Computed values

Calculations on a Si dangling bond with N_3 back-bonding and an added Br, near the SiO2-on-Si3N4 interface (z = 6.8 Å into amorphous Si3N4, with z = 0 at interface 1) with HISS (remark: one site in one model; a metastable level in HSE06; the glass itself may hold the carrier; a lower structure may be missing; the same calculation in HSE06 missed its lab check) yield a +1/0 CTL referenced to the VBM of amorphous Si3N4 of 0.76 eV.